Calculated properties

DFT (LDA) predicts that monoclinic CrAu5 in C2/m, No. 12 has an average DOS within approximately ±0.4 eV of the Fermi level of 0.482 states/eV per atom and a max. atomic spin moment m_s of 3.474 μ_B.